We ran DFT-PBEsol on Zr₆Ge₂N (#162) ((112̄0) plane strained biaxially by -2%) and found that its volume is 19.6 Å³ per atom.